DFT results

crystal; system; method; remark; result
cyclo[C(C(CH2)2)CH(O)CHC(CH)CHCH] adsorbed on Ru(0001); -; optB88-vdW//rev-vdW-DF2; the same calculation in rev-vdW-DF2 missed its lab check; formation energy (against CH4(g), H2O(g) and H2(g)) 8.31 eV
Ni(CH3NC(CH3)NCH2) adsorbed on Ni-terminated δ-Ni2Si(100) (axes b < a < c); -; r²SCAN+rVV10//rev-vdW-DF2; the same calculation in rev-vdW-DF2 missed its lab check; formation energy (against Ni(s), CH4(g), NH3(g) and H2(g)) 3.90 eV
SiH2I adsorbed on Si-terminated TiSi(210) (axes b < c < a); -; RPBE//rev-vdW-DF2; "the same calculation in rev-vdW-DF2 missed its lab check; some starts fell apart, so it may be short-lived"; formation energy (against SiH4(g), HI(g) and H2(g)) -1.23 eV
absorbed moisture (a single H2O, molecular or as two -OH groups) in amorphous indium-gallium-zinc oxide with a metal atom ratio of 1:1:2; at a site beside a void where it rests at charge 0 as two hydroxyls, with O bonded to Zn at 1.92 Å, Zn at 2.08 Å, In at 2.35 Å, and O bonded to Ga at 1.83 Å, Zn at 1.97 Å, Fermi level at the conduction band minimum, against water vapour; r2SCAN; "a learned potential made the glass; not checked against measurements, and a related check on crystals missed; without dispersion; one site in one model"; formation energy (charge 0) -1.70 eV
Al(CH3CH(CH2)CH3)Cp adsorbed on Al/Rh-terminated RhAl(110); -; r²SCAN+rVV10//rev-vdW-DF2; the same calculation in rev-vdW-DF2 missed its lab check; formation energy (against Al(s), CH4(g) and H2(g)) 6.47 eV
cyclo[CH2CHCHCHCHCH] adsorbed on Si-terminated hexagonal MoSi2(10-11); -; optB88-vdW//rev-vdW-DF2; the same calculation in rev-vdW-DF2 missed its lab check; formation energy (against CH4(g) and H2(g)) 5.75 eV
SiI₃ on the (110) surface of molybdenum; -; rev-vdW-DF2; "this method missed its lab check; some starts fell apart, so it may be short-lived"; formation energy (against HI(g), SiH4(g) and H2(g)) -4.64 eV
Ir(C2H4)2Cp adsorbed on Ir(211) precovered with 5.5 H per nm²; supercell area of 1.82 nm²; r²SCAN+rVV10//rev-vdW-DF2; the same calculation in rev-vdW-DF2 missed its lab check on clean surfaces; "formation energy (against Ir(C2H4)2Cp(g)) -3.29 eV; change in adsorption energy from the clean surface (positive if weaker) 0.99 eV"
SiN(CH3)2 adsorbed on Si-terminated IrSi(011) (axes b < a < c); -; rev-vdW-DF2; this method missed its lab check; formation energy (against CH4(g), NH3(g), SiH4(g) and H2(g)) -0.09 eV
missing N atom near the interface of a Si₄O₅N₂ film on Si(001); 0.6 Å into the Si from interface 1, at a site bonded to 3 Si, Fermi level at the VBM of Si, against N2 molecules; HSE06; "one site in one model; not checked against measurements"; "formation energy (charge +1) 2.72 eV; formation energy (charge -1) 3.21 eV"
CH2N adsorbed on N-terminated ε-TaN(10-11); -; RPBE//rev-vdW-DF2; the same calculation in rev-vdW-DF2 missed its lab check; formation energy (against CH4(g), NH3(g) and H2(g)) 0.64 eV
CH3C(C)C(CH2)CH3 adsorbed on Ru/Si-terminated CsCl-type RuSi(110); -; optB88-vdW//rev-vdW-DF2; the same calculation in rev-vdW-DF2 missed its lab check; formation energy (against CH4(g) and H2(g)) 5.32 eV
Ti(CH₃)Br₃(ads) on Al₃Ti(110) with Al termination; -; RPBE//rev-vdW-DF2; the same calculation in rev-vdW-DF2 missed its lab check; formation energy (against Ti(s), HBr(g), CH4(g) and H2(g)) -3.76 eV
Si-terminated HfSi(210) (lattice constants b < c < a) with adsorbed CH₃CH₂CH₂CH; -; optB88-vdW//rev-vdW-DF2; the same calculation in rev-vdW-DF2 missed its lab check; formation energy (against CH4(g) and H2(g)) 2.07 eV
single Cl-for-O substitution in an amorphous oxide with cation composition In:Ga:Zn = 1:3:2; parent site O, CN = 4: Ga 1.89 Å, Zn 1.99 Å, Zn 1.99 Å, Zn 2.00 Å, Fermi level: CBM, references: ½Cl₂, ½O₂; DD-PBE0; "a learned potential made the glass; not checked against measurements; one site in one model; the ion has left its site, so it's more like an interstitial near a neutral vacancy; includes a lasting rearrangement of the glass"; formation energy (charge -1) 3.07 eV
P adatom on Ni/Si-terminated NiSi(111); -; r²SCAN+rVV10//rev-vdW-DF2; the same calculation in rev-vdW-DF2 missed its lab check; formation energy (against PH3(g) and H2(g)) -1.31 eV
O-site Cl dopant in a-InGaZnO₄; O site originally coordinated by Zn (1.96 Å) and two In (2.03, 2.08 Å), EF at the CBM, referenced to ½Cl₂ and ½O₂; r2SCAN; "a learned potential made the glass; not checked against measurements; one site in one model; the ion has left its site, so it's more like an interstitial near a neutral vacancy"; formation energy (charge -1) 1.62 eV
a-In-Zn-O (In:Zn = 1:2) containing an O_i defect; at a site where it rests at charge 0 as a peroxide ion, with O bonded to Zn at 1.97 Å, In at 2.09 Å, and O bonded to Zn at 2.06 Å, Zn at 2.12 Å, Zn at 2.18 Å, Fermi level at the conduction band minimum, against ½O2; HSE06; "a learned potential made the glass; not checked against measurements, and a related check on crystals missed; a single hole may be bound too weakly; one site in one model; a lower form of another sort isn't counted"; formation energy (charge -1) 0.62 eV
MoCp(NH) adsorbed on Mo/N-terminated β-Mo2N(001); -; r²SCAN+rVV10//rev-vdW-DF2; the same calculation in rev-vdW-DF2 missed its lab check; formation energy (against Mo(s), CH4(g), NH3(g) and H2(g)) 4.24 eV
a-In-Ga-O (In:Ga = 3:1) containing an O_i defect; site hosting a peroxide anion at net defect charge 0, cation–O distances 1.95 Å (Ga) and 2.22 Å (In) for one atom, 1.93 Å (Ga) and 2.33 Å (In) for the other, electron chemical potential at the CBM, ½O₂ reference state; DD-PBE0; "a learned potential made the glass; not checked against measurements, and a related check on crystals missed; a single hole may be bound too weakly; one site in one model"; formation energy (charge -1) 0.70 eV
single N-for-O substitution in an amorphous oxide with cation composition In:Ga:Zn = 1:1:4; O site, pre-defect bonds 1.90/1.91 Å to Zn and 2.07 Å to In, EF = EC, vs. ½N₂ and ½O₂; DD-PBE0; "a learned potential made the glass; not checked against measurements, and a related check on crystals missed; one site in one model; may include the glass's own relaxation; includes a lasting rearrangement of the glass"; formation energy (charge +1) 6.09 eV
O-vacancy defect near the interface of an amorphous ZrO₂ film on amorphous Al₂O₃; with the Fermi level at the a-ZrO₂ VBM and O₂ molecules as reference state, 0.9 Å into a-Al₂O₃ from interface 1, bonds to 2 aluminum and 1 zirconium; r2SCAN; "one site in one model; includes a wider rearrangement of the stack; not converged with the cell's size; a lower structure may be missing; not checked against measurements"; formation energy (charge +2) -0.10 eV
substitutional N on the O site in amorphous In-Ga-O (In:Ga = 1:1); O site originally coordinated by Ga (1.83 Å) and two In (2.09, 2.10 Å), EF at the CBM, referenced to ½N₂ and ½O₂; HISS; "a learned potential made the glass; not checked against measurements, and a related check on crystals missed; a single hole may be bound too weakly; one site in one model"; formation energy (charge 0) 4.70 eV
interstitial N₂ molecule in amorphous In-Ga-Zn oxide (In:Ga:Zn = 2:1:3); void-adjacent site, q = 0 geometry: N₂ molecule, no metal bond on one N, d(N–Zn) = 2.48 Å for the other, EF = E_CBM, referenced to gas-phase N₂; DD-PBE0; "a learned potential made the glass; not checked against measurements; without dispersion; one site in one model"; formation energy (charge 0) 1.58 eV
H_i defect in amorphous In-Ga-Zn oxide, cation ratio In:Ga:Zn = 3:2:1; site mean, EF set to the CBM, μ = ½E(H₂); r2SCAN; "a learned potential made the glass; not checked against measurements"; "formation energy (charge +1) -0.96 eV; formation energy (charge -1, counting only the hydride at -1) 1.39 eV"
Al(N(CH3)2)3Cl adsorbed on Al-terminated RuAl(100); -; optB88-vdW//rev-vdW-DF2; the same calculation in rev-vdW-DF2 missed its lab check; formation energy (against Al(s), CH4(g), NH3(g), HCl(g) and H2(g)) -0.59 eV
CH₃N(C)CH₂CH₂NCH₂ on Al/Ni-terminated NiAl(110); -; rev-vdW-DF2; this method missed its lab check; formation energy (against CH4(g), NH3(g) and H2(g)) 5.90 eV
CH3CO adsorbed on Rh(211); -; RPBE//rev-vdW-DF2; the same calculation in rev-vdW-DF2 missed its lab check; formation energy (against CH4(g), H2O(g) and H2(g)) 2.00 eV
CH₃N(CH₃)CH₂CHN(CH₃)CH₃ on the (111) surface of nickel; -; r²SCAN+rVV10//rev-vdW-DF2; the same calculation in rev-vdW-DF2 missed its lab check; formation energy (against CH4(g), NH3(g) and H2(g)) 4.93 eV
AlFI3 adsorbed on Al-terminated Al3Ta(110); -; rev-vdW-DF2; "this method missed its lab check; an adsorbate has partly split; some starts fell apart, so it may be short-lived"; formation energy (against Al(s), HF(g), HI(g) and H2(g)) -6.66 eV
CH₃C(CH)NC on Co/Si-terminated CoSi(100); -; rev-vdW-DF2; this method missed its lab check; formation energy (against CH4(g), NH3(g) and H2(g)) 4.70 eV
adsorbed CHCHCH on Al-terminated θ-CuAl₂(001); -; rev-vdW-DF2; this method missed its lab check; formation energy (against CH4(g) and H2(g)) 2.93 eV